{"formula": "amorphous HfO2 on amorphous InGaZnO4", "case": "O vacancy (charge 0; 2.4 Å into the amorphous InGaZnO4 from the interface; nearest its centre are In at 1.8 Å, In at 2.4 Å and O at 2.5 Å) in a stack", "xc": "PBEsol on HSE06 geometries", "remark": "atoms' shifts narrowly missed their lab check; one small model of the interface; includes a wider rearrangement of the stack; atoms move off their sites", "initial-state ΔBE(O 1s) due to the defect (single atom, lower ΔBE of 2 site types 3.2 Å from defect center) [eV]": -0.29, "initial-state contribution to the defect-induced O 1s binding-energy shift ΔEB of an individual atom 3.2 Å from the defect center (algebraically higher of 2 distinct shifts at that distance) [eV]": -0.19, "defect-induced initial-state Ga 2p core-level shift for one atom 3.2 Å from the defect center [eV]": 0.18, "initial-state ΔBE(O 1s) due to the defect (single atom, lower ΔBE of 2 site types 3.4 Å from defect center) [eV]": -0.54, "initial-state contribution to the defect-induced O 1s binding-energy shift ΔEB of an individual atom 3.4 Å from the defect center (algebraically higher of 2 distinct shifts at that distance) [eV]": -0.22, "initial-state ΔBE(O 1s) due to the defect (single atom, lower ΔBE of 2 site types 3.5 Å from defect center) [eV]": -0.47}
{"formula": "orthorhombic Hf0.5Zr0.5O2 between W(001) electrodes with 6.0 more O per nm²", "case": "La on Zr's site (2.7 Å into the orthorhombic Hf0.5Zr0.5O2 from the electrode's outer plane that the polarization points towards; nearest its centre are La at 0.0 Å, O at 2.3 Å and O at 2.4 Å) in a stack", "xc": "PBEsol on r2SCAN geometries", "remark": "atoms' shifts narrowly missed their lab check; one small model of the interface; the stack has a lower, rebuilt form; includes a wider rearrangement of the stack", "defect-induced initial-state O 1s core-level shift for one atom 2.3 Å from the defect center [eV]": 0.04, "defect-induced initial-state O 1s core-level shift for one atom 2.4 Å from the defect center [eV]": 0.12, "defect-induced O 1s core-level binding energy shift (initial-state approximation, single atom at 2.5 Å from the defect centre, 3rd highest in value of 3 groups there) [eV]": -0.36, "initial-state defect-induced O 1s BE shift (mean of 2 atoms, 2.5 Å from the defect's centre, 2nd highest of 3 sorts there) [eV]": -0.04, "initial-state O 1s core-electron binding energy shift (ΔCEBE) induced by the defect on one atom lying 2.5 Å from its centre, the highest in value of 3 classes at that radius [eV]": 0.61, "defect-induced initial-state O 1s core-level shift for one atom 2.6 Å from the defect center [eV]": -0.21}
{"formula": "(001)-oriented monoclinic HfO₂ on amorphous SiO₂", "case": "O vacancy (charge +2; 3.5 Å into the monoclinic HfO2 from the interface; nearest its centre are O at 0.4 Å, Hf at 2.0 Å and Hf at 2.1 Å) in a stack", "xc": "PBEsol on HSE06 geometries", "remark": "atoms' shifts narrowly missed their lab check; one small model of the interface; atoms move off their sites; the defect has rebonded away from its first site", "defect-induced initial-state O 1s core-level shift for one atom 0.4 Å from the defect center [eV]": 1.19, "defect-induced initial-state Hf 4f core-level shift for one atom 2.0 Å from the defect center [eV]": 0.62, "initial-state ΔBE(Hf 4f) due to the defect (single atom, lower ΔBE of 2 site types 2.1 Å from defect center) [eV]": 0.52, "initial-state contribution to the defect-induced Hf 4f binding-energy shift ΔEB of an individual atom 2.1 Å from the defect center (algebraically higher of 2 distinct shifts at that distance) [eV]": 1.41, "defect-induced O 1s core-level binding energy shift (initial-state approximation, single atom at 2.6 Å from the defect centre, 3rd highest in value of 3 groups there) [eV]": 0.45, "initial-state contribution to the defect-induced O 1s binding-energy shift ΔEB of an individual atom 2.6 Å from the defect center (algebraically 2nd highest of 3 distinct shifts at that distance) [eV]": 0.54}
{"formula": "TiN(001)/monoclinic HfO₂(010)/TiN(001) capacitor with excess oxygen (7.5 atoms/nm²)", "case": "H on O's site (2.0 Å into the monoclinic HfO2(010) from the electrode's outer plane; nearest its centre are H at 0.0 Å, O at 1.0 Å and O at 1.5 Å) in a stack", "xc": "PBEsol on r2SCAN geometries", "remark": "atoms' shifts narrowly missed their lab check; one small model of the interface; includes a wider rearrangement of the stack; atoms move off their sites", "defect-induced initial-state O 1s core-level shift for one atom 2.8 Å from the defect center [eV]": -0.07, "defect-induced initial-state Hf 4f core-level shift for one atom 2.9 Å from the defect center [eV]": 0.05, "defect-induced initial-state Hf 4f core-level shift for one atom 3.0 Å from the defect center [eV]": 0.24, "defect-induced initial-state N 1s core-level shift for one atom 3.0 Å from the defect center [eV]": 0.22, "defect-induced initial-state Hf 4f core-level shift for one atom 3.1 Å from the defect center [eV]": -0.12, "defect-induced initial-state O 1s core-level shift for one atom 3.1 Å from the defect center [eV]": -0.01}
{"formula": "SiO₂ on a 4H-SiC(11̄00) substrate", "case": "Si on C's site (charge 0; 0.2 Å into the amorphous SiO2 from the interface; nearest its centre are Si at 0.0 Å, O at 1.6 Å and Si at 2.2 Å) in a stack", "xc": "PBEsol on HSE06 geometries", "remark": "atoms' shifts narrowly missed their lab check; one small model of the interface", "defect-induced initial-state O 1s core-level shift for one atom 1.6 Å from the defect center [eV]": -0.42, "initial-state ΔBE(Si 2p) due to the defect (single atom, lower ΔBE of 2 site types 2.2 Å from defect center) [eV]": -0.35, "initial-state contribution to the defect-induced Si 2p binding-energy shift ΔEB of an individual atom 2.2 Å from the defect center (algebraically higher of 2 distinct shifts at that distance) [eV]": -0.23, "defect-induced initial-state Si 2p core-level shift for one atom 2.3 Å from the defect center [eV]": -0.35, "defect-induced initial-state Si 2p core-level shift for one atom 2.8 Å from the defect center [eV]": -0.05, "defect-induced initial-state C 1s core-level shift for one atom 3.1 Å from the defect center [eV]": 0.00}
{"formula": "metal-insulator-metal stack (amorphous Al₂O₃, TiN(001) electrodes)", "case": "O vacancy (2.2 Å into the amorphous Al2O3 from the electrode's outer plane; nearest its centre are Al at 1.6 Å, Al at 1.9 Å and Al at 2.0 Å) in a stack", "xc": "PBEsol on r2SCAN geometries", "remark": "atoms' shifts narrowly missed their lab check; one small model of the interface; the stack has a lower, rebuilt form", "defect-induced initial-state O 1s core-level shift for one atom 3.1 Å from the defect center [eV]": -0.03, "defect-induced N 1s BE shift without final-state effects (mean of 2 atoms 3.2 Å from the defect center) [eV]": 0.01, "defect-induced initial-state Al 2p core-level shift for one atom 3.2 Å from the defect center [eV]": 0.03, "defect-induced initial-state O 1s core-level shift for one atom 3.3 Å from the defect center [eV]": -0.20}
{"formula": "amorphous SiO₂ on single-layer MoS₂", "case": "O vacancy (charge +2; 2.7 Å into the amorphous SiO2 from the interface; nearest its centre are Si at 2.3 Å, O at 2.4 Å and O at 2.6 Å) in a stack", "xc": "PBEsol on HSE06+D3(BJ) geometries", "remark": "atoms' shifts narrowly missed their lab check; one small model of the interface; atoms move off their sites; not converged with the cell's size", "defect-induced initial-state O 1s core-level shift for one atom 3.2 Å from the defect center [eV]": 1.56, "defect-induced initial-state Si 2p core-level shift for one atom 3.4 Å from the defect center [eV]": 1.69, "defect-induced initial-state O 1s core-level shift for one atom 3.5 Å from the defect center [eV]": 1.16, "defect-induced initial-state O 1s core-level shift for one atom 3.7 Å from the defect center [eV]": 1.05, "defect-induced initial-state Si 2p core-level shift for one atom 3.8 Å from the defect center [eV]": 1.20, "defect-induced Si 2p core-level binding energy shift (initial-state approximation, single atom at 3.9 Å from the defect centre, 3rd highest in value of 3 groups there) [eV]": 1.00}
{"formula": "amorphous HfO2 between Ti3AlC(001) electrodes", "case": "C on O's site (0.4 Å outside the electrode's outer plane; nearest its centre are C at 0.0 Å, Ti at 2.1 Å and Al at 2.1 Å) in a stack", "xc": "PBEsol on r2SCAN geometries", "remark": "atoms' shifts narrowly missed their lab check; one small model of the interface; includes a wider rearrangement of the stack; atoms move off their sites; the stack's own moments are left out", "initial-state ΔBE(O 1s) due to the defect (single atom, lower ΔBE of 2 site types 2.8 Å from defect center) [eV]": -0.33, "initial-state contribution to the defect-induced O 1s binding-energy shift ΔEB of an individual atom 2.8 Å from the defect center (algebraically higher of 2 distinct shifts at that distance) [eV]": -0.22, "defect-induced initial-state C 1s core-level shift for one atom 3.1 Å from the defect center [eV]": 0.05, "defect-induced initial-state C 1s core-level shift for one atom 3.2 Å from the defect center [eV]": 0.06, "initial-state ΔBE(O 1s) due to the defect (single atom, lower ΔBE of 2 site types 3.7 Å from defect center) [eV]": 0.25, "initial-state contribution to the defect-induced O 1s binding-energy shift ΔEB of an individual atom 3.7 Å from the defect center (algebraically higher of 2 distinct shifts at that distance) [eV]": 0.44}
{"formula": "SiO₂ on (110)-oriented Si", "case": "Si dangling bond (backed by two O and one Si) with As in place of the Si (charge 0; 1.5 Å into the amorphous SiO2 from the interface; nearest its centre are As at 0.0 Å, O at 1.8 Å and O at 1.8 Å) in a stack", "xc": "PBEsol on HSE06 geometries", "remark": "atoms' shifts narrowly missed their lab check; one small model of the interface", "defect-induced O 1s BE shift without final-state effects (mean of 2 atoms 1.8 Å from the defect center) [eV]": 0.03, "defect-induced initial-state Si 2p core-level shift for one atom 2.4 Å from the defect center [eV]": 0.20, "defect-induced initial-state Si 2p core-level shift for one atom 3.2 Å from the defect center [eV]": -0.08, "defect-induced initial-state Si 2p core-level shift for one atom 3.3 Å from the defect center [eV]": -0.07, "defect-induced O 1s BE shift without final-state effects (mean of 2 atoms 3.4 Å from the defect center) [eV]": 0.06, "defect-induced initial-state Si 2p core-level shift for one atom 3.5 Å from the defect center [eV]": 0.02}
{"formula": "m-HfO₂(010) sandwiched by Pt(111) electrodes", "case": "O vacancy (4.1 Å into the monoclinic HfO2(010) from the electrode's outer plane; nearest its centre are O at 0.5 Å, Hf at 1.9 Å and Hf at 2.2 Å) in a stack", "xc": "PBEsol on r2SCAN geometries", "remark": "atoms' shifts narrowly missed their lab check; one small model of the interface; atoms move off their sites; the defect has rebonded away from its first site", "initial-state contribution to the defect-induced O 1s binding-energy shift ΔEB of an individual atom 2.6 Å from the defect center (algebraically higher of 2 distinct shifts at that distance) [eV]": 0.19, "defect-induced initial-state O 1s core-level shift for one atom 2.7 Å from the defect center [eV]": 0.14, "defect-induced O 1s BE shift without final-state effects (mean of 2 atoms 2.8 Å from the defect center) [eV]": 0.08, "defect-induced initial-state O 1s core-level shift for one atom 3.0 Å from the defect center [eV]": 0.08, "defect-induced initial-state O 1s core-level shift for one atom 3.3 Å from the defect center [eV]": 0.02, "defect-induced initial-state Hf 4f core-level shift for one atom 3.3 Å from the defect center [eV]": 0.07}
{"formula": "a-Al₂O₃-coated a-InGa₃Zn₂O₈", "case": "N on O's site with added H (charge 0; 1.0 Å into the amorphous InGa3Zn2O8 from the interface; nearest its centre are H at 0.5 Å, N at 0.5 Å and Ga at 2.1 Å) in a stack", "xc": "PBEsol on HSE06 geometries", "remark": "atoms' shifts narrowly missed their lab check; one small model of the interface", "initial-state ΔBE(O 1s) due to the defect (single atom, lower ΔBE of 2 site types 3.1 Å from defect center) [eV]": -0.16, "initial-state contribution to the defect-induced O 1s binding-energy shift ΔEB of an individual atom 3.1 Å from the defect center (algebraically higher of 2 distinct shifts at that distance) [eV]": 0.03, "defect-induced initial-state Ga 2p core-level shift for one atom 3.2 Å from the defect center [eV]": 0.02, "defect-induced initial-state Al 2p core-level shift for one atom 3.2 Å from the defect center [eV]": 0.04, "initial-state ΔBE(O 1s) due to the defect (single atom, lower ΔBE of 2 site types 3.3 Å from defect center) [eV]": -0.08, "initial-state contribution to the defect-induced O 1s binding-energy shift ΔEB of an individual atom 3.3 Å from the defect center (algebraically higher of 2 distinct shifts at that distance) [eV]": 0.03}
{"formula": "amorphous HfO2 on amorphous In3GaZn2O8", "case": "O vacancy with added 2 H (charge +2; 1.3 Å into the amorphous In3GaZn2O8 from the interface; nearest its centre are In at 0.5 Å, O at 1.8 Å and O at 1.9 Å) in a stack", "xc": "PBEsol on HSE06 geometries", "remark": "atoms' shifts narrowly missed their lab check; one small model of the interface", "defect-induced initial-state O 1s core-level shift for one atom 3.4 Å from the defect center [eV]": 0.44, "defect-induced initial-state O 1s core-level shift for one atom 3.5 Å from the defect center [eV]": 0.36, "defect-induced initial-state O 1s core-level shift for one atom 3.7 Å from the defect center [eV]": 1.12, "defect-induced initial-state In 3d core-level shift for one atom 3.8 Å from the defect center [eV]": 0.51, "defect-induced initial-state Ga 2p core-level shift for one atom 3.8 Å from the defect center [eV]": 0.70, "initial-state ΔBE(O 1s) due to the defect (single atom, lower ΔBE of 2 site types 3.9 Å from defect center) [eV]": 0.27}
{"formula": "a-Hf₀.₅Zr₀.₅O₂-coated a-SiO₂", "case": "interstitial H (charge +1; 4.6 Å into the amorphous Hf0.5Zr0.5O2 from the interface; nearest its centre are H at 0.0 Å, O at 1.0 Å and O at 2.2 Å) in a stack", "xc": "PBEsol on HSE06 geometries", "remark": "atoms' shifts narrowly missed their lab check; one small model of the interface", "defect-induced initial-state O 1s core-level shift for one atom 1.0 Å from the defect center [eV]": 1.63, "defect-induced initial-state O 1s core-level shift for one atom 2.2 Å from the defect center [eV]": 0.25, "defect-induced initial-state O 1s core-level shift for one atom 2.3 Å from the defect center [eV]": 0.23, "defect-induced initial-state O 1s core-level shift for one atom 2.4 Å from the defect center [eV]": 0.21, "defect-induced initial-state O 1s core-level shift for one atom 2.7 Å from the defect center [eV]": 0.22, "initial-state ΔBE(Hf 4f) due to the defect (single atom, lower ΔBE of 2 site types 2.7 Å from defect center) [eV]": 0.34}
{"formula": "HfO₂/SiO₂ (IL)/Si(110)", "case": "interstitial H (charge -1; 0.6 Å into the amorphous SiO2 from the SiO2/HfO2 interface nearest the channel's lower face; nearest its centre are H at 0.0 Å, Hf at 2.0 Å and O at 2.2 Å) in a stack", "xc": "PBEsol on HSE06 geometries", "remark": "atoms' shifts narrowly missed their lab check; one small model of the interface", "defect-induced initial-state O 1s core-level shift for one atom 2.8 Å from the defect center [eV]": -0.55, "defect-induced initial-state O 1s core-level shift for one atom 2.9 Å from the defect center [eV]": -0.48, "defect-induced O 1s BE shift without final-state effects (mean of 2 atoms 3.1 Å from the defect center) [eV]": -0.27, "initial-state ΔBE(O 1s) due to the defect (single atom, lower ΔBE of 2 site types 3.2 Å from defect center) [eV]": -0.37, "initial-state contribution to the defect-induced O 1s binding-energy shift ΔEB of an individual atom 3.2 Å from the defect center (algebraically higher of 2 distinct shifts at that distance) [eV]": -0.27, "defect-induced initial-state Si 2p core-level shift for one atom 3.4 Å from the defect center [eV]": -0.40}
{"formula": "model 2 of the amorphous SiO₂/amorphous InGaZnO₄ heterostructure", "case": "O vacancy with added H (charge +3; 4.6 Å into the amorphous SiO2 from the interface; nearest its centre are O at 1.0 Å, H at 1.7 Å and Si at 2.0 Å) in a stack", "xc": "PBEsol on HSE06 geometries", "remark": "atoms' shifts narrowly missed their lab check; one small model of the interface; includes a wider rearrangement of the stack; atoms move off their sites; the passivant doesn't stay bonded at the defect", "defect-induced initial-state O 1s core-level shift for one atom 3.1 Å from the defect center [eV]": 2.54, "defect-induced initial-state Si 2p core-level shift for one atom 3.1 Å from the defect center [eV]": 2.50, "defect-induced initial-state O 1s core-level shift for one atom 3.2 Å from the defect center [eV]": 0.68, "defect-induced initial-state O 1s core-level shift for one atom 3.3 Å from the defect center [eV]": 1.28, "defect-induced initial-state O 1s core-level shift for one atom 3.4 Å from the defect center [eV]": 1.99, "defect-induced initial-state O 1s core-level shift for one atom 3.5 Å from the defect center [eV]": 1.16}
{"formula": "amorphous Al2O3 on amorphous InGaZnO4", "case": "O vacancy with added H (charge +3; 1.6 Å into the amorphous InGaZnO4 from the interface; nearest its centre are H at 0.0 Å, O at 1.0 Å and Zn at 2.5 Å) in a stack", "xc": "PBEsol on HSE06 geometries", "remark": "atoms' shifts narrowly missed their lab check; one small model of the interface; includes a wider rearrangement of the stack; an unsure alignment; atoms move off their sites; the passivant doesn't stay bonded at the defect", "defect-induced initial-state O 1s core-level shift for one atom 1.0 Å from the defect center [eV]": 2.33, "defect-induced initial-state Zn 2p core-level shift for one atom 2.5 Å from the defect center [eV]": 0.93, "defect-induced initial-state In 3d core-level shift for one atom 2.7 Å from the defect center [eV]": 0.82, "defect-induced initial-state O 1s core-level shift for one atom 2.7 Å from the defect center [eV]": -0.01, "defect-induced initial-state O 1s core-level shift for one atom 2.8 Å from the defect center [eV]": 1.16, "defect-induced initial-state In 3d core-level shift for one atom 2.9 Å from the defect center [eV]": 0.54}